Calculated properties

## Y_Zr + V_O complex at the (100)-plane 180° domain wall in Pca2₁ orthorhombic ZrO2, with the tetragonal pattern reversed and the polar layers in register, charge +1, defect at (0, 0, 0) and (-0.25, -0.25, 0.25) of the non-polar parent's cell, 3-fold O site, one defect per 51 Å² of wall
r2SCAN+rVV10 results
remark: not checked against measurements; the wall slides freely from some places; the wall is held partway through a step, so it depends on the defects' spacing; uncorrected for its images' field, which can attract the wall
defect–domain-wall binding energy (positive = attractive): 1.044 eV

## Y-doped 180° (010) domain wall (Y on the Hf site) in the polar orthorhombic Pca2_1 phase of Hf0.5Zr0.5O2, Pbca-type DW (tetragonal-mode reversal, no polar-layer shift), alternating (001) cation planes, charge state -1, defect site (0, 0, 0) of the nonpolar parent, 53 Å² of DW per defect
PBEsol on r2SCAN+rVV10 geometries results
remark: not checked against measurements; uncorrected for its images' field, which can attract the wall
defect–domain-wall binding energy (positive = attractive): 0.040 eV
energy difference between the two domains (absolute value): 0.001 eV

## Si_Hf + V_O complex at the (010)-plane 180° domain wall in Pca2₁ orthorhombic Hf0.5Zr0.5O2, with the tetragonal pattern reversed and the polar layers in register, which is locally Pbca, cations ordered in planes that alternate along c, charge 0, defect at (0, 0, 0) and (0.25, -0.25, 0.25) of the non-polar parent's cell, 3-fold O site, one defect per 53 Å² of wall
PBEsol on r2SCAN+rVV10 geometries results
remark: not checked against measurements; the defect partly reverses its neighbours
defect–domain-wall binding energy (positive = attractive): -0.023 eV
energy difference between the two domains (absolute value): 0.000 eV

## Mg in place of Al paired with Hf in place of Al at the 180° domain wall on (21-30) in wurtzite AlN, an IDB* with a kink every 2½ cells, whose step moves those kinks, charge 0, defect at (0.333, 0.667, 0) and (-0.333, 0.333, -0.5) of the non-polar parent's cell, one defect per 82 Å² of wall
PBEsol on r2SCAN+rVV10 geometries results
remark: not checked against measurements
defect–domain-wall binding energy (positive = attractive): 0.052 eV
energy difference between the two domains (absolute value): 0.079 eV

## wurtzite AlN with an aluminum vacancy at a 180° domain wall on the (21-30) plane, IDB* inversion domain boundary, kinks every 2½ unit cells, wall step by motion of these kinks, defect charge -3, 1 defect per 82 Å² of wall
r2SCAN on r2SCAN+rVV10 geometries results
remark: not checked against measurements; uncorrected for its images' field, which can attract the wall
defect–domain-wall binding energy (positive = attractive): 0.590 eV
energy difference between the two domains (absolute value): 0.000 eV

## oxygen vacancy point defect sitting on the 180° wall between ferroelectric domains, wall plane (100), in the tetragonal phase of PbTiO3, epitaxially strained to SrTiO3 (a and b fixed), charge state q = +2, defect at fractional coordinates (0.5, 0.5, 0) of the non-polar parent cell, one defect per 145 Å² of wall
r2SCAN on r2SCAN+rVV10 geometries results
remark: not checked against measurements; uncorrected for its images' field, which can attract the wall
defect–domain-wall binding energy (positive = attractive): 0.333 eV
energy difference between the two domains (absolute value): 0.001 eV

## wurtzite ZnO with a proton bonded to O at its 180° (11-20) domain wall, inversion domain boundary of armchair type, q = +1, areal defect density 1/(116 Å²)
PBEsol on r2SCAN+rVV10 geometries results
remark: not checked against measurements; the defect partly reverses its neighbours; uncorrected for its images' field, which can attract the wall
defect–domain-wall binding energy (positive = attractive): 0.317 eV
energy difference between the two domains (absolute value): 0.000 eV

## Al_Hf + V_O complex at the (100)-plane 180° domain wall in Pca2₁ orthorhombic HfO2, DW with no tetragonal-mode reversal or polar-layer shift, charge state +1, complex at (0, 0, 0) and (0.25, -0.25, 0.25) of the nonpolar parent, 3-coordinate O site, 51 Å² of DW per complex
PBEsol on r2SCAN+rVV10 geometries results
remark: not checked against measurements; the wall slides freely from some places; the fixed cell favours places midway through a step; uncorrected for its images' field, which can attract the wall
defect–domain-wall binding energy (positive = attractive): 0.219 eV